Relaxed structures from a DFT study of these cases:
- a parallel bilayer of MoSi2N4 in AbBcBbA BcCaCcB stacking; at -4% biaxial strain, sites lettered from the bottom, anions in capitals
- a parallel bilayer of MoSi2N4 midway between AbBcBbA BcCaCcB and AbBcBbA CaAbAaC stacking; at -4% biaxial strain, sites lettered from the bottom, anions in capitals
- a parallel bilayer of MoSi2N4 in AbBcBbA AbBcBbA stacking; at -4% biaxial strain, sites lettered from the bottom, anions in capitals
- a parallel bilayer of MoSi2N4 sliding from AbBcBbA BcCaCcB to AbBcBbA CaAbAaC stacking; at -4% biaxial strain, sites lettered from the bottom, anions in capitals
- a parallel bilayer of MoSi2N4 with its upper layer shifted 1/6 of the cell's long diagonal from AbBcBbA AbBcBbA stacking; at -4% biaxial strain, sites lettered from the bottom, anions in capitals
- a parallel bilayer of MoSi2N4 with its upper layer shifted 5/12 of the cell's long diagonal from AbBcBbA AbBcBbA stacking; at -4% biaxial strain, sites lettered from the bottom, anions in capitals

They can include metastable forms, forms that only their symmetry keeps from distorting, and reference structures, such as a clean host or a free molecule. Many lattices were held, and may come from another functional.

A free-standing sheet (2 Mo, 8 N and 4 Si atoms), relaxed in r2SCAN+rVV10:
14
Lattice="2.4034 -1.3876 0 2.4034 1.3876 0 0 0 32" pbc="T T F"
N 0 0 7.193
Si 1.602 0 7.74
N 1.602 0 9.467
Mo 3.205 0 10.749
N 1.602 0 12.031
Si 1.602 0 13.758
N 0 0 14.304
N 0 0 17.696
Si 1.602 0 18.242
N 1.602 0 19.969
Mo 3.205 0 21.251
N 1.602 0 22.533
Si 1.602 0 24.26
N 0 0 24.807

A free-standing sheet (2 Mo, 8 N and 4 Si atoms), relaxed in r2SCAN+rVV10 with the layers' lateral shift held:
14
Lattice="2.4034 -1.3876 0 2.4034 1.3876 0 0 0 32" pbc="T T F"
N 0.008 0 7.29
Si 1.61 0 7.837
N 1.606 0 9.564
Mo 3.207 0 10.846
N 1.603 0 12.128
Si 1.592 0 13.855
N 4.796 0 14.401
N 0.812 0 17.599
Si 2.413 0 18.145
N 2.403 0 19.872
Mo 4.004 0 21.154
N 2.4 0 22.436
Si 2.396 0 24.163
N 0.793 0 24.71

A free-standing sheet (2 Mo, 8 N and 4 Si atoms), relaxed in r2SCAN+rVV10:
14
Lattice="2.4034 -1.3876 0 2.4034 1.3876 0 0 0 32" pbc="T T F"
N 0 0 7.392
Si 1.602 0 7.939
N 1.602 0 9.667
Mo 3.205 0 10.949
N 1.602 0 12.23
Si 1.602 0 13.958
N 0 0 14.503
N 1.602 0 17.497
Si 3.205 0 18.043
N 3.205 0 19.77
Mo 0 0 21.051
N 3.205 0 22.333
Si 3.205 0 24.061
N 1.602 0 24.608

A free-standing sheet (2 Mo, 8 N and 4 Si atoms), relaxed in r2SCAN+rVV10 with the layers' lateral shift held:
14
Lattice="2.4034 -1.3876 0 2.4034 1.3876 0 0 0 32" pbc="T T F"
N 4.804 0 7.377
Si 1.599 0 7.924
N 1.601 0 9.652
Mo 3.204 0 10.934
N 1.602 0 12.215
Si 1.606 0 13.942
N 0.004 0 14.488
N 1.999 0 17.512
Si 3.602 0 18.058
N 3.605 0 19.785
Mo 0.401 0 21.066
N 3.606 0 22.348
Si 3.608 0 24.076
N 2.006 0 24.623

A free-standing sheet (2 Mo, 8 N and 4 Si atoms), relaxed in r2SCAN+rVV10 with the layers' lateral shift held:
14
Lattice="2.4034 -1.3876 0 2.4034 1.3876 0 0 0 32" pbc="T T F"
N 0 0 7.364
Si 1.602 0 7.911
N 1.602 0 9.639
Mo 3.204 0 10.921
N 1.602 0 12.202
Si 1.603 0 13.929
N 0 0 14.475
N 2.404 0 17.525
Si 4.006 0 18.071
N 4.006 0 19.798
Mo 0.801 0 21.079
N 4.006 0 22.361
Si 4.006 0 24.089
N 2.403 0 24.636

A free-standing sheet (1 Mo, 4 N and 2 Si atoms), relaxed in r2SCAN+rVV10:
7
Lattice="2.4034 -1.3876 0 2.4034 1.3876 0 0 0 32" pbc="T T F"
N 0 0 12.444
Si 1.602 0 12.991
N 1.602 0 14.718
Mo 3.205 0 16
N 1.602 0 17.282
Si 1.602 0 19.009
N 0 0 19.556

A free-standing sheet (1 Mo, 4 N and 2 Si atoms), relaxed in r2SCAN+rVV10:
7
Lattice="2.3866 -1.3876 0 2.3866 1.3876 0 0 0 21" pbc="T T F"
N 4.768 0 6.936
Si 1.59 0 7.488
N 1.595 0 9.215
Mo 3.188 0 10.5
N 1.595 0 11.785
Si 1.59 0 13.512
N 4.768 0 14.064

A free-standing sheet (1 Mo, 4 N and 2 Si atoms), relaxed in r2SCAN+rVV10:
7
Lattice="2.4203 -1.3876 0 2.4203 1.3876 0 0 0 21" pbc="T T F"
N 0.005 0 6.951
Si 1.615 0 7.493
N 1.61 0 9.221
Mo 3.222 0 10.5
N 1.61 0 11.779
Si 1.615 0 13.507
N 0.005 0 14.049

A free-standing sheet (2 Mo, 8 N and 4 Si atoms), relaxed in rev-vdW-DF2:
14
Lattice="2.4139 -1.3936 0 2.4139 1.3936 0 0 0 32" pbc="T T F"
N 0 0 7.156
Si 1.609 0 7.714
N 1.609 0 9.451
Mo 3.218 0 10.733
N 1.609 0 12.015
Si 1.609 0 13.753
N 0 0 14.31
N 0 0 17.69
Si 1.609 0 18.247
N 1.609 0 19.985
Mo 3.218 0 21.267
N 1.609 0 22.549
Si 1.609 0 24.286
N 0 0 24.844

A free-standing sheet (2 Mo, 8 N and 4 Si atoms), relaxed in rev-vdW-DF2 with the layers' lateral shift held:
14
Lattice="2.4139 -1.3936 0 2.4139 1.3936 0 0 0 32" pbc="T T F"
N 0.008 0 7.249
Si 1.617 0 7.806
N 1.612 0 9.544
Mo 3.221 0 10.826
N 1.61 0 12.108
Si 1.599 0 13.845
N 4.817 0 14.402
N 0.815 0 17.598
Si 2.423 0 18.155
N 2.414 0 19.892
Mo 4.021 0 21.174
N 2.411 0 22.456
Si 2.406 0 24.194
N 0.797 0 24.751

A free-standing sheet (2 Mo, 8 N and 4 Si atoms), relaxed in rev-vdW-DF2:
14
Lattice="2.4139 -1.3936 0 2.4139 1.3936 0 0 0 32" pbc="T T F"
N 0 0 7.352
Si 1.609 0 7.909
N 1.609 0 9.647
Mo 3.218 0 10.929
N 1.609 0 12.211
Si 1.609 0 13.948
N 0 0 14.505
N 1.609 0 17.495
Si 3.218 0 18.052
N 3.218 0 19.789
Mo 0 0 21.071
N 3.218 0 22.353
Si 3.218 0 24.091
N 1.609 0 24.648

A free-standing sheet (2 Mo, 8 N and 4 Si atoms), relaxed in rev-vdW-DF2 with the layers' lateral shift held:
14
Lattice="2.4139 -1.3936 0 2.4139 1.3936 0 0 0 32" pbc="T T F"
N 4.825 0 7.335
Si 1.606 0 7.892
N 1.608 0 9.63
Mo 3.218 0 10.912
N 1.609 0 12.194
Si 1.613 0 13.931
N 0.004 0 14.488
N 2.008 0 17.512
Si 3.618 0 18.069
N 3.621 0 19.806
Mo 0.403 0 21.088
N 3.622 0 22.37
Si 3.623 0 24.108
N 2.014 0 24.665

A free-standing sheet (2 Mo, 8 N and 4 Si atoms), relaxed in rev-vdW-DF2 with the layers' lateral shift held:
14
Lattice="2.4139 -1.3936 0 2.4139 1.3936 0 0 0 32" pbc="T T F"
N 0 0 7.32
Si 1.609 0 7.877
N 1.609 0 9.615
Mo 3.218 0 10.897
N 1.609 0 12.179
Si 1.61 0 13.916
N 0 0 14.473
N 2.414 0 17.527
Si 4.024 0 18.084
N 4.023 0 19.821
Mo 0.804 0 21.103
N 4.023 0 22.385
Si 4.023 0 24.123
N 2.414 0 24.68

A free-standing sheet (1 Mo, 4 N and 2 Si atoms), relaxed in rev-vdW-DF2:
7
Lattice="2.4139 -1.3936 0 2.4139 1.3936 0 0 0 32" pbc="T T F"
N 0 0 12.423
Si 1.609 0 12.981
N 1.609 0 14.718
Mo 3.218 0 16
N 1.609 0 17.282
Si 1.609 0 19.019
N 0 0 19.577

A free-standing sheet (1 Mo, 4 N and 2 Si atoms), relaxed in rev-vdW-DF2:
7
Lattice="2.397 -1.3936 0 2.397 1.3936 0 0 0 21" pbc="T T F"
N 4.788 0 6.915
Si 1.597 0 7.478
N 1.602 0 9.215
Mo 3.202 0 10.5
N 1.602 0 11.785
Si 1.597 0 13.522
N 4.788 0 14.085

A free-standing sheet (1 Mo, 4 N and 2 Si atoms), relaxed in rev-vdW-DF2:
7
Lattice="2.4308 -1.3936 0 2.4308 1.3936 0 0 0 21" pbc="T T F"
N 0.005 0 6.931
Si 1.622 0 7.483
N 1.617 0 9.221
Mo 3.236 0 10.5
N 1.617 0 11.779
Si 1.622 0 13.517
N 0.005 0 14.069

A free-standing sheet (2 Mo, 8 N and 4 Si atoms), relaxed in optB86b-vdW:
14
Lattice="2.4134 -1.3934 0 2.4134 1.3934 0 0 0 32" pbc="T T F"
N 0 0 7.155
Si 1.609 0 7.715
N 1.609 0 9.453
Mo 3.218 0 10.736
N 1.609 0 12.018
Si 1.609 0 13.756
N 0 0 14.317
N 0 0 17.683
Si 1.609 0 18.244
N 1.609 0 19.982
Mo 3.218 0 21.264
N 1.609 0 22.547
Si 1.609 0 24.285
N 0 0 24.845

A free-standing sheet (2 Mo, 8 N and 4 Si atoms), relaxed in optB86b-vdW with the layers' lateral shift held:
14
Lattice="2.4134 -1.3934 0 2.4134 1.3934 0 0 0 32" pbc="T T F"
N 0.008 0 7.245
Si 1.617 0 7.806
N 1.612 0 9.544
Mo 3.22 0 10.826
N 1.609 0 12.108
Si 1.599 0 13.846
N 4.816 0 14.406
N 0.815 0 17.593
Si 2.423 0 18.154
N 2.413 0 19.892
Mo 4.02 0 21.174
N 2.41 0 22.456
Si 2.406 0 24.194
N 0.797 0 24.755

A free-standing sheet (2 Mo, 8 N and 4 Si atoms), relaxed in optB86b-vdW:
14
Lattice="2.4134 -1.3934 0 2.4134 1.3934 0 0 0 32" pbc="T T F"
N 0 0 7.347
Si 1.609 0 7.907
N 1.609 0 9.645
Mo 3.218 0 10.927
N 1.609 0 12.21
Si 1.609 0 13.947
N 0 0 14.507
N 1.609 0 17.493
Si 3.218 0 18.053
N 3.218 0 19.791
Mo 0 0 21.073
N 3.218 0 22.355
Si 3.218 0 24.093
N 1.609 0 24.653

A free-standing sheet (2 Mo, 8 N and 4 Si atoms), relaxed in optB86b-vdW with the layers' lateral shift held:
14
Lattice="2.4134 -1.3934 0 2.4134 1.3934 0 0 0 32" pbc="T T F"
N 4.824 0 7.33
Si 1.606 0 7.89
N 1.608 0 9.628
Mo 3.217 0 10.91
N 1.609 0 12.193
Si 1.613 0 13.931
N 0.004 0 14.49
N 2.007 0 17.509
Si 3.617 0 18.07
N 3.62 0 19.807
Mo 0.403 0 21.09
N 3.621 0 22.372
Si 3.623 0 24.11
N 2.014 0 24.67

A free-standing sheet (2 Mo, 8 N and 4 Si atoms), relaxed in optB86b-vdW with the layers' lateral shift held:
14
Lattice="2.4134 -1.3934 0 2.4134 1.3934 0 0 0 32" pbc="T T F"
N 0 0 7.315
Si 1.609 0 7.875
N 1.609 0 9.613
Mo 3.218 0 10.895
N 1.609 0 12.178
Si 1.61 0 13.916
N 0 0 14.476
N 2.414 0 17.524
Si 4.023 0 18.084
N 4.022 0 19.822
Mo 0.804 0 21.105
N 4.022 0 22.387
Si 4.022 0 24.125
N 2.413 0 24.685

A free-standing sheet (1 Mo, 4 N and 2 Si atoms), relaxed in optB86b-vdW:
7
Lattice="2.4134 -1.3934 0 2.4134 1.3934 0 0 0 32" pbc="T T F"
N 0 0 12.42
Si 1.609 0 12.98
N 1.609 0 14.718
Mo 3.218 0 16
N 1.609 0 17.282
Si 1.609 0 19.02
N 0 0 19.58

A free-standing sheet (1 Mo, 4 N and 2 Si atoms), relaxed in optB86b-vdW:
7
Lattice="2.3965 -1.3934 0 2.3965 1.3934 0 0 0 21" pbc="T T F"
N 4.787 0 6.912
Si 1.596 0 7.477
N 1.601 0 9.214
Mo 3.201 0 10.5
N 1.601 0 11.786
Si 1.596 0 13.523
N 4.787 0 14.088

A free-standing sheet (1 Mo, 4 N and 2 Si atoms), relaxed in optB86b-vdW:
7
Lattice="2.4303 -1.3934 0 2.4303 1.3934 0 0 0 21" pbc="T T F"
N 0.005 0 6.927
Si 1.621 0 7.482
N 1.616 0 9.221
Mo 3.235 0 10.5
N 1.616 0 11.779
Si 1.621 0 13.518
N 0.005 0 14.073

A free-standing sheet (2 Mo, 8 N and 4 Si atoms), relaxed in LDA:
14
Lattice="2.3931 -1.3817 0 2.3931 1.3817 0 0 0 32" pbc="T T F"
N 0 0 7.151
Si 1.595 0 7.704
N 1.595 0 9.429
Mo 3.191 0 10.698
N 1.595 0 11.966
Si 1.595 0 13.691
N 0 0 14.244
N 0 0 17.756
Si 1.595 0 18.309
N 1.595 0 20.034
Mo 3.191 0 21.302
N 1.595 0 22.571
Si 1.595 0 24.296
N 0 0 24.849

A free-standing sheet (2 Mo, 8 N and 4 Si atoms), relaxed in LDA with the layers' lateral shift held:
14
Lattice="2.3931 -1.3817 0 2.3931 1.3817 0 0 0 32" pbc="T T F"
N 0.005 0 7.268
Si 1.6 0 7.821
N 1.598 0 9.546
Mo 3.192 0 10.815
N 1.596 0 12.083
Si 1.589 0 13.808
N 4.779 0 14.361
N 0.805 0 17.639
Si 2.399 0 18.192
N 2.393 0 19.917
Mo 3.987 0 21.185
N 2.391 0 22.454
Si 2.388 0 24.179
N 0.793 0 24.732

A free-standing sheet (2 Mo, 8 N and 4 Si atoms), relaxed in LDA:
14
Lattice="2.3931 -1.3817 0 2.3931 1.3817 0 0 0 32" pbc="T T F"
N 0 0 7.401
Si 1.595 0 7.954
N 1.595 0 9.679
Mo 3.191 0 10.947
N 1.595 0 12.216
Si 1.595 0 13.941
N 0 0 14.493
N 1.595 0 17.507
Si 3.191 0 18.059
N 3.191 0 19.784
Mo 0 0 21.053
N 3.191 0 22.321
Si 3.191 0 24.047
N 1.595 0 24.599

A free-standing sheet (2 Mo, 8 N and 4 Si atoms), relaxed in LDA with the layers' lateral shift held:
14
Lattice="2.3931 -1.3817 0 2.3931 1.3817 0 0 0 32" pbc="T T F"
N 4.784 0 7.379
Si 1.593 0 7.932
N 1.594 0 9.657
Mo 3.19 0 10.925
N 1.595 0 12.194
Si 1.599 0 13.919
N 0.003 0 14.471
N 1.992 0 17.528
Si 3.587 0 18.081
N 3.59 0 19.806
Mo 0.399 0 21.075
N 3.59 0 22.343
Si 3.592 0 24.068
N 1.996 0 24.621

A free-standing sheet (2 Mo, 8 N and 4 Si atoms), relaxed in LDA with the layers' lateral shift held:
14
Lattice="2.3931 -1.3817 0 2.3931 1.3817 0 0 0 32" pbc="T T F"
N 0 0 7.36
Si 1.595 0 7.913
N 1.595 0 9.638
Mo 3.191 0 10.907
N 1.595 0 12.175
Si 1.596 0 13.9
N 0 0 14.453
N 2.393 0 17.547
Si 3.989 0 18.1
N 3.988 0 19.825
Mo 0.798 0 21.093
N 3.988 0 22.362
Si 3.988 0 24.087
N 2.393 0 24.64

A free-standing sheet (1 Mo, 4 N and 2 Si atoms), relaxed in LDA:
7
Lattice="2.3931 -1.3817 0 2.3931 1.3817 0 0 0 32" pbc="T T F"
N 0 0 12.453
Si 1.595 0 13.006
N 1.595 0 14.732
Mo 3.191 0 16
N 1.595 0 17.268
Si 1.595 0 18.994
N 0 0 19.547

A free-standing sheet (1 Mo, 4 N and 2 Si atoms), relaxed in LDA:
7
Lattice="2.3764 -1.3817 0 2.3764 1.3817 0 0 0 21" pbc="T T F"
N 4.747 0 6.945
Si 1.583 0 7.503
N 1.588 0 9.228
Mo 3.174 0 10.5
N 1.588 0 11.772
Si 1.583 0 13.497
N 4.747 0 14.055

A free-standing sheet (1 Mo, 4 N and 2 Si atoms), relaxed in LDA:
7
Lattice="2.4099 -1.3817 0 2.4099 1.3817 0 0 0 21" pbc="T T F"
N 0.005 0 6.962
Si 1.608 0 7.509
N 1.603 0 9.235
Mo 3.208 0 10.5
N 1.603 0 11.765
Si 1.608 0 13.491
N 0.005 0 14.038

A free-standing sheet (2 Mo, 8 N and 4 Si atoms), relaxed in r2SCAN+rVV10 with the layers' lateral shift held:
14
Lattice="2.4034 -1.3876 0 2.4034 1.3876 0 0 0 32" pbc="T T F"
N 2.403 1.379 7.336
Si 1.602 -0.008 7.883
N 1.602 -0.004 9.611
Mo 3.204 -0.002 10.892
N 1.602 0 12.174
Si 1.603 0.011 13.901
N 2.404 -1.376 14.447
N 2.404 0.335 17.553
Si 4.006 0.336 18.099
N 4.006 0.347 19.826
Mo 0.801 0.349 21.108
N 4.006 0.35 22.389
Si 4.006 0.355 24.117
N 2.403 0.355 24.664
